Simulation summary

r2SCAN+SOC gives the (11-20) surface of La5NS4 in R-3m (6.0 Å film) (remark: doubtful: it includes the strain energy of another functional's geometry) a surface energy of 1.10 J/m².
GGA-PBEsol gives a (110)-oriented tetragonal Cu₄Pd₅ surface in No. 139 (film thickness 17.0 Å) a surface energy of 1.84 J/m².